DFT results

1. Ga6TeSe2S3 (P3m1, #156), point defect Si_Ga (site 5 of 6), doped with 5.56% silicon: rev-vdW-DF2 (remark: doubtful) M_tot per cell 0.218 Bohr magnetons, maximum spin magnetic moment on a single atom 0.017 Bohr magnetons
2. AlGa2As3 (I-4m2, #119), neutral point defect V_Ga, 30 atoms per supercell: DFT-r2SCAN (remark: doubtful: the moment doesn't fit the electron count, so bands are partly filled on this k-mesh) M_tot per cell 2.779 Bohr magnetons, maximum spin magnetic moment on a single atom 0.252 Bohr magnetons
3. CsRbCd2Sb2 (P-3m1), Ge substituting for Sb, 1 in 8: DFT (LDA) (remark: doubtful: the run may have ended in a false, metastable or unconverged electronic or spin state) M_tot per cell 0.000 Bohr magnetons, maximum spin magnetic moment on a single atom 0.000 Bohr magnetons
4. MgB2C2 (Pnnm, #58), neutral point defect C_B, 60 atoms per supercell: vdW-DF-cx (remark: doubtful: the moment doesn't fit the electron count, so bands are partly filled on this k-mesh) M_tot per cell 0.555 Bohr magnetons, maximum spin magnetic moment on a single atom 0.086 Bohr magnetons
5. ZrMnCu2S4 (Fmm2, #42), neutral point defect Cu_Zr, 32 atoms per supercell: DFT-r2SCAN (remark: doubtful: the moment doesn't fit the electron count, so bands are partly filled on this k-mesh) M_tot per cell 0.722 Bohr magnetons, maximum spin magnetic moment on a single atom 4.283 Bohr magnetons
6. CaK3HP2O8 (C2/m, #12), neutral point defect V_Ca, 60 atoms per supercell: DFT-PBEsol M_tot per cell 2 Bohr magnetons, maximum spin magnetic moment on a single atom 0.142 Bohr magnetons
7. Cd3ZnS2Te2 (P3m1), neutral Zn vacancy, 32-atom cell: DFT-r2SCAN (remark: doubtful) M_tot per cell 0.222 Bohr magnetons, maximum spin magnetic moment on a single atom 0.063 Bohr magnetons
8. Cs2GeP2 (Ibam, #72), neutral point defect V_P, 30 atoms per supercell: r²SCAN+D3(BJ)-ATM M_tot per cell 1 Bohr magnetons, maximum spin magnetic moment on a single atom 0.163 Bohr magnetons
9. CaBa2S3 (P-3m1, #164), point defect Sb_S (next to 3 Ba and 3 Ca), 1 of 12 replaced: DFT-PBEsol M_tot per cell 1 Bohr magnetons, maximum spin magnetic moment on a single atom 0.341 Bohr magnetons
10. HgMnC4N4Se4 (I-4, #82), point defect Si_C, 1 of 8 replaced: N12 M_tot per cell 9.999 Bohr magnetons, maximum spin magnetic moment on a single atom 4.211 Bohr magnetons
11. OsCs2O2F4 (I4/mmm, #139), point defect N_O, 1 of 8 replaced: DFT-r2SCAN M_tot per cell 0.999 Bohr magnetons
12. CsH2SI (P21/m, #11), point defect Se_I, 1 of 6 replaced: MS0 M_tot per cell 0.999 Bohr magnetons, maximum spin magnetic moment on a single atom 0.518 Bohr magnetons
13. V2HfO6 (C2/m, #12), point defect Fe_V, 1 of 6 replaced: DFT-r2SCAN M_tot per cell 9 Bohr magnetons, maximum spin magnetic moment on a single atom 3.792 Bohr magnetons
14. MnCsO6At (P312, #149), neutral point defect Li_i, 27 atoms per supercell: SOGGA M_tot per cell 7.999 Bohr magnetons, maximum spin magnetic moment on a single atom 2.423 Bohr magnetons
15. PtCs2P2 (Cmcm, #63), neutral point defect V_Cs (14-fold site), 30 atoms per supercell: vdW-DF-cx (remark: doubtful) M_tot per cell 0.465 Bohr magnetons, maximum spin magnetic moment on a single atom 0.070 Bohr magnetons
16. orthorhombic GaLaO3, point defect Er_La, 1 of 8 replaced: DFT-PBEsol M_tot per cell 3 Bohr magnetons, maximum spin magnetic moment on a single atom 2.856 Bohr magnetons